Computed values

formula, case, method, remark, result
reaction ScCp2Cl* + H* → ScCp2* + HCl* on Al/Sc-terminated Al3Sc(111), -, harmonic transition-state theory on r²SCAN+rVV10//rev-vdW-DF2, "the same calculation in rev-vdW-DF2 missed its lab check on barriers; probably too high; no saddle, and the path may rise further", log10 of the forward reaction rate per site in s⁻¹ at unit coverages and 200 °C -8.0; log10 of the forward reaction rate per site in s⁻¹ at unit coverages and 300 °C -4.0; log10 of the forward reaction rate per site in s⁻¹ at unit coverages and 400 °C -1.2; log10 of the reverse reaction rate per site in s⁻¹ at unit coverages and 300 °C 11.1
the reaction NH3* + O* → NH2* + OH* on Al/Ni-terminated NiAl(110), -, harmonic transition-state theory on rev-vdW-DF2, this method missed its lab check on barriers, log10 of the forward reaction rate per site in s⁻¹ at unit coverages and 200 °C 4.4; log10 of the forward reaction rate per site in s⁻¹ at unit coverages and 300 °C 5.7; log10 of the forward reaction rate per site in s⁻¹ at unit coverages and 400 °C 6.6; log10 of the reverse reaction rate per site in s⁻¹ at unit coverages and 300 °C 10.1
reaction Ta(N(CH3)2)2(NH3)* → Ta(HN(CH3)2)(N(CH3)2)(NH2)* on N-terminated ε-TaN(10-11), -, harmonic transition-state theory on optB88-vdW//rev-vdW-DF2, the same calculation in rev-vdW-DF2 missed its lab check on barriers, lg(k_fwd/s⁻¹) at 200 °C 1.2; lg(k_fwd/s⁻¹) at 300 °C 3.4; lg(k_fwd/s⁻¹) at 400 °C 4.9; log10 of the reverse rate coefficient in s⁻¹ at 300 °C 2.9
the reaction CHCCHCHC* → CCHCHC* + CH* on Mo/Si-terminated tetragonal MoSi2(110), -, harmonic transition-state theory on r²SCAN+rVV10//rev-vdW-DF2, the same calculation in rev-vdW-DF2 missed its lab check on barriers, lg(k_fwd/s⁻¹) at 200 °C -0.9; lg(k_fwd/s⁻¹) at 300 °C 1.6; lg(k_fwd/s⁻¹) at 400 °C 3.4; log10 of the reverse reaction rate per site in s⁻¹ at unit coverages and 300 °C -6.4
CH₂CHCH₂* dissociation to CH₂CCH₂* + H* at the (111) surface of iridium, -, harmonic transition-state theory on RPBE//rev-vdW-DF2, -, lg(k_fwd/s⁻¹) at 200 °C 8.7; lg(k_fwd/s⁻¹) at 300 °C 9.3; lg(k_fwd/s⁻¹) at 400 °C 9.8; log10 of the reverse reaction rate per site in s⁻¹ at unit coverages and 300 °C 8.8
"reaction CH₂CCHC(CH₂)O(a) → CH₂CCHCCH₂(a) + O(a) on PtSi(011), Si termination, b < a < c axis convention", -, harmonic transition-state theory on r²SCAN+rVV10//rev-vdW-DF2, the same calculation in rev-vdW-DF2 missed its lab check on barriers, lg(k_fwd/s⁻¹) at 200 °C -4.3; lg(k_fwd/s⁻¹) at 300 °C -1.1; lg(k_fwd/s⁻¹) at 400 °C 1.1
step from cyclo[CCHCH(O)CHCHCH]* and O* (initial state) to cyclo[CCCH(O)CHCHCH]* and OH* (final state) on the Mo(321) facet, -, harmonic transition-state theory on optB88-vdW//rev-vdW-DF2, the same calculation in rev-vdW-DF2 missed its lab check on barriers, log10 of the forward reaction rate per site in s⁻¹ at unit coverages and 200 °C 1.5; log10 of the forward reaction rate per site in s⁻¹ at unit coverages and 300 °C 3.6; log10 of the forward reaction rate per site in s⁻¹ at unit coverages and 400 °C 5.0; log10 of the reverse reaction rate per site in s⁻¹ at unit coverages and 300 °C 2.2
dissociation of adsorbed CH₃C(CH₂)CH₂ into adsorbed trimethylenemethane and H on Ru(0001), tmm: trimethylenemethane, harmonic transition-state theory on rev-vdW-DF2, this method missed its lab check on barriers, lg(k_fwd/s⁻¹) at 200 °C 9.9; lg(k_fwd/s⁻¹) at 300 °C 10.5; lg(k_fwd/s⁻¹) at 400 °C 11.0; log10 of the reverse reaction rate per site in s⁻¹ at unit coverages and 300 °C 6.3
elementary step TiI₂(ads) + H(ads) → TiI(ads) + HI(ads) on the Al-terminated (110) surface of Al₃Ti, -, harmonic transition-state theory on rev-vdW-DF2, "this method missed its lab check on barriers; only an estimate, as no saddle converged", log10 of the forward reaction rate per site in s⁻¹ at unit coverages and 200 °C -8.1; log10 of the forward reaction rate per site in s⁻¹ at unit coverages and 300 °C -4.4; log10 of the forward reaction rate per site in s⁻¹ at unit coverages and 400 °C -1.8; log10 of the reverse reaction rate per site in s⁻¹ at unit coverages and 300 °C 12.1
CH₂CHCHCH₂O* dissociation to CH₂CHCHCHO* + H* at the (211) surface of rhodium, -, harmonic transition-state theory on optB88-vdW//rev-vdW-DF2, the same calculation in rev-vdW-DF2 missed its lab check on barriers, lg(k_fwd/s⁻¹) at 200 °C 9.1; lg(k_fwd/s⁻¹) at 300 °C 9.8; lg(k_fwd/s⁻¹) at 400 °C 10.3; log10 of the reverse reaction rate per site in s⁻¹ at unit coverages and 300 °C 1.8
reaction W(N(CH3)2)2* → W(N(CH3)2)* + N(CH3)2* on Si-terminated tetragonal WSi2(112), -, harmonic transition-state theory on rev-vdW-DF2, this method missed its lab check on barriers, lg(k_fwd/s⁻¹) at 200 °C 10.0; lg(k_fwd/s⁻¹) at 300 °C 10.8; lg(k_fwd/s⁻¹) at 400 °C 11.3; log10 of the reverse reaction rate per site in s⁻¹ at unit coverages and 300 °C 7.5
the reaction CCHCHCHCHC* → CHCHCHC* + CHC* on Si-terminated Mo3Si(110), -, harmonic transition-state theory on optB88-vdW//rev-vdW-DF2, the same calculation in rev-vdW-DF2 missed its lab check on barriers, lg(k_fwd/s⁻¹) at 200 °C 1.4; lg(k_fwd/s⁻¹) at 300 °C 3.7; lg(k_fwd/s⁻¹) at 400 °C 5.3; log10 of the reverse reaction rate per site in s⁻¹ at unit coverages and 300 °C 4.0